Calculated properties

[r2SCAN] LaMgCuSb₂ in P3m1: computed min. direct gap = 1.22 eV